Computed values

GGA-PBEsol run on Al8CoNi3 (Pm-3m) finished: cell volume per atom = 14.8 Å³/atom
GGA-PBEsol run on MgMn2HgTe4 (Pm) (remark: not the ground state) finished: cell volume per atom = 32.0 Å³/atom
r²SCAN run on RuSi (Pnma) finished: cell volume per atom = 13.4 Å³/atom
PBEsol+U run on Mg2STe3Zn2 (Pmm2), +2% uniaxial strain along [100] finished: cell volume per atom = 27.7 Å³/atom